Calculated properties

| Compound | Symmetry | Case | Functional | Remark | Result |
|---|---|---|---|---|---|
| tetragonal ZrSiO₄ (zirconium silicate) | I4₁/amd, No. 141 | gadolinium-on-zirconium substitution | DD-RSH-CAM | - | closest gadolinium–oxygen distance, charge state +1 2.17 Å; magnitude of the Gd displacement from its lattice site for defect charge +1 0.22 Å; closest gadolinium–oxygen distance, charge state 0 2.19 Å; magnitude of the Gd displacement from its lattice site for defect charge 0 0.12 Å; closest gadolinium–oxygen distance, charge state -1 2.27 Å; magnitude of the Gd displacement from its lattice site for defect charge -1 0.00 Å |
| β-gallium oxide | C2/m, No. 12 | gadolinium-on-gallium substitution, Wyckoff position 4i, 6-fold coordinated by O, average bond length 2.00 Å | DD-RSH-CAM | this charge state isn't settled | closest gadolinium–oxygen distance, charge state +2 2.09 Å; magnitude of the Gd displacement from its lattice site for defect charge +2 0.38 Å; closest gadolinium–oxygen distance, charge state +1 2.17 Å; magnitude of the Gd displacement from its lattice site for defect charge +1 0.24 Å; closest gadolinium–oxygen distance, charge state 0 2.18 Å; magnitude of the Gd displacement from its lattice site for defect charge 0 0.19 Å |